tetragonal hafnium silicate (HfSiO$_{4}$) (I4$_{1}$/amd), silicon-site aluminum / r²SCAN with HSE06 band edges (remark: further charges may be stable) / luminescence band width at 300 K for capture of an electron by the defect with charge 0 0.71 eV
triclinic Ga$_{3}$ZnON$_{3}$ (P1), zinc-site manganese, Wyckoff position 1a (0.49, 0.5, 0.5) / HSE / (+/2+) double donor level above the valence band 0.18 eV / (+/2+) double donor level below the conduction band 2.43 eV / (0/+) donor level above the valence band 0.99 eV / (0/+) donor level below the conduction band 1.62 eV
Ba2(BO3)Br (P-3m1), N on O's site / HSE / (0/+) donor level above the valence band 0.87 eV / (0/+) donor level below the conduction band 4.02 eV / (-/0) acceptor level above the valence band 2.69 eV / (-/0) acceptor level below the conduction band 2.19 eV
cubic PbTe$_{2}$ (Pa$\bar{3}$), (110) facet, outermost layer Te, subsurface Pb (out of Pb$_{2}$Te$_{2}$) and Te, from the bulk band edges / HSE / CBM depth below vacuum 3.71 eV
Ba3V2O8 (R-3m), Mo on V's site / r²SCAN with HSE06 band edges / zero-phonon line for hole capture in charge state 0 4.44 eV / relaxation energy for hole capture in charge state 0 1.33 eV / ⟨ħω⟩ (h⁺ capture, initial q = 0) 75 meV / lower bound on the HR factor for hole capture at charge 0 17.7 / classical NMP hole-capture barrier (initial charge state 0) 1.82 eV / peak emission energy E$_{em}$ for hole capture at charge 0 (if radiative) 3.11 eV
rhombohedral AlZnPSe (R3m), selenium-site nitrogen / HSE / (-/0) acceptor level above the valence band 0.09 eV / (-/0) acceptor level below the conduction band 2.82 eV
monoclinic MgCaGe$_{2}$O$_{6}$ (C2/c), (010) facet, outermost layer MgO$_{2}$, subsurface CaO$_{2}$ / r²SCAN / surface energy σ 0.87 J m-2
wolframite-type scandium tantalate, missing oxygen atom, 4g (0.28, 0.39, 0.06) / DD-RSH-CAM (remark: further charges may be stable) / luminescence band width at 300 K for capture of a hole by the defect with charge +1 0.73 eV
triclinic triarsenic acid (H$_{5}$As$_{3}$O$_{10}$) (P$\bar{1}$) / HSE / calculated E$_{g}$ (1L) 5.80 eV
rock-salt titanium nitride (Fm$\bar{3}$m), diffusion of titanium-site nickel via titanium vacancies / r²SCAN / three-dimensional migration energy 2.59 eV
SrPdIn (Pnma), (001) surface, ending in Sr over Pd / r²SCAN / surface energy σ 0.89 J m-2
monoclinic Bi$_{3}$AcS$_{6}$ (P2$_{1}$/m), self-localized electron / r²SCAN+rVV10 (remark: no self-trapped carrier was found) / polaron binding energy 0.00 eV
monoclinic TlLiCl$_{4}$ (C2/m) / r²SCAN+rVV10 / monolayer thickness t (top to bottom atomic plane) 3.00 Å / centre-to-centre layer separation in the crystal 5.84 Å / shortest interatomic distance between layers 3.60 Å
tetragonal NiSb$_{2}$O$_{4}$ (P4$_{2}$/mbc), (210) facet, outermost layer SbO$_{2}$ (out of Ni$_{2}$Sb$_{2}$O$_{4}$), subsurface SbO$_{2}$, SbO (out of SbO$_{2}$), O, Ni$_{2}$Sb$_{2}$, O, O, 2 O (out of SbO$_{2}$), 2 O (out of SbO$_{2}$), Ni$_{2}$Sb$_{2}$O$_{2}$ (out of Ni$_{2}$Sb$_{2}$O$_{4}$) and SbO$_{2}$, from the bulk band edges / HSE / valence band maximum below the vacuum level 7.16 eV
tetragonal silver zinc tin sulfide (Ag$_{2}$ZnSnS$_{4}$) (I$\bar{4}$), tin-on-zinc antisite defect / r²SCAN with HSE06 band edges (remark: further charges may be stable) / luminescence band width at 300 K for capture of a hole by the defect with charge +1 0.39 eV
Ni$_{2.25}$Fe$_{0.75}$P (I$\bar{4}$), statistically disordered mixed crystal / r²SCAN / cell volume per atom 10.9 Å³ per atom
3C-silicon carbide (F$\bar{4}$3m), chromium hopping between interstitial positions, q=+1, unpaired electrons: 5 / HSE / three-dimensional migration energy 2.90 eV
monoclinic Sc$_{5}$SiTe$_{5}$ (C2/m), (010) facet, outermost layer Sc$_{5}$SiTe$_{5}$, subsurface Sc$_{5}$SiTe$_{5}$ / r²SCAN+rVV10 / isotropic part of the surface stress tensor (positive for tension) 1.2 N/m
monoclinic NbAlSr$_{4}$O$_{8}$ (P2$_{1}$/c), missing strontium atom, 4e (0.36, 0.72, 0.79) / r²SCAN with HSE06 band edges (remark: further charges may be stable) / (-/2+) transition level above the valence band 0.76 eV / (-/2+) transition level below the conduction band 3.85 eV / (2-/-) double acceptor level above the valence band 1.30 eV / (2-/-) double acceptor level below the conduction band 3.31 eV
tetragonal InPd$_{6}$V (P4/mmm), (100) facet, outermost layer 4 Pd, subsurface VPd$_{2}$In and, on the other side, outermost layer VPd$_{2}$In, subsurface 4 Pd / r²SCAN / averaged surface energy E$_{surf}$ 1.74 J m-2 / half the trace of the mean surface stress tensor (tensile positive) 1.8 N/m
Ba2BN2F (Pnma), N on B's site / r²SCAN with HSE06 band edges (remark: further charges may be stable) / unpaired-electron count n$_{unp}$ at a net charge of +2 0.00 / unpaired-electron count n$_{unp}$ at a net charge of 0 0.00 / unpaired-electron count n$_{unp}$ at a net charge of -1 1 / unpaired-electron count n$_{unp}$ at a net charge of -2 0.00
orthorhombic Rb$_{2}$VO$_{8}$P$_{2}$ (P2$_{1}$2$_{1}$2$_{1}$), (001) facet, outermost layer O, subsurface O and O / r²SCAN+U / vertical relaxation of surface oxygen (negative towards the centre of the slab) 0.04 Å
orthorhombic VTaO$_{5}$ (Pnma), (101) facet, outermost layer a half-occupied layer of O, subsurface Ta / r²SCAN / E − E$_{VBM}$ of occupied surface states 0.52 eV / isotropic part of the surface stress tensor (positive for tension) -0.6 N/m
GeAs2O4 (P21/c), Ge vacancy / r²SCAN with HSE06 band edges (remark: further charges may be stable) / unpaired-electron count n$_{unp}$ at a net charge of 0 0.00 / unpaired-electron count n$_{unp}$ at a net charge of -1 1 / unpaired-electron count n$_{unp}$ at a net charge of -2 0.00
Cu2Ga2Se3S (C2), Ga vacancy / r²SCAN with HSE06 band edges (remark: further charges may be stable) / (2-/-) double acceptor level above the valence band 0.39 eV / (2-/-) double acceptor level below the conduction band 1.15 eV / (3-/2-) triple acceptor level above the valence band 0.75 eV / (3-/2-) triple acceptor level below the conduction band 0.79 eV
orthorhombic ZnDy$_{2}$S$_{4}$ (Pnma), zinc-site nickel / r²SCAN with HSE06 band edges / luminescence band width at 300 K for capture of a hole by the defect with charge -1 0.41 eV
L12 AlCu$_{3}$, (110) facet, outermost layer 2 Cu, subsurface CuAl and, on the other side, outermost layer CuAl, subsurface 2 Cu / r²SCAN / averaged surface energy E$_{surf}$ 1.81 J m-2 / half the trace of the mean surface stress tensor (tensile positive) 1.4 N/m
SbSeI (P21/m) / HSE / calculated E$_{g}$ (1L) 1.93 eV
cubic yttrium oxide (Ia$\bar{3}$), vacancy–fluorine defect pair ($\mathrm{v_{Y}}$–$\mathrm{F_{O}}$) / HSE (remark: the host may rearrange around F_O–v_Y(+2); the host may rearrange around F_O–v_Y(+1)) / (+/2+) double donor level above the valence band 0.70 eV / (+/2+) double donor level below the conduction band 4.95 eV
hexagonal yttrium oxycyanamide (Y$_{2}$O$_{2}$(CN$_{2}$)) (P6$_{3}$/mmc), (10$\bar{1}$1) facet, outermost layer O, subsurface N, from the bulk band edges / r²SCAN / valence band maximum below the vacuum level 6.61 eV
cubic Al$_{2}$Mg$_{3}$Si$_{3}$O$_{12}$ (Ia$\bar{3}$d), magnesium-site lithium, growth conditions most conducive to defect formation / r²SCAN with HSE06 band edges (remark: further charges may be stable) / energy of defect formation with the Fermi level at the gap centre -0.15 eV
L12 CrPt3 (Pm-3m), (100) surface, ending in 2 Pt over CrPt / r²SCAN / work function Φ 5.41 eV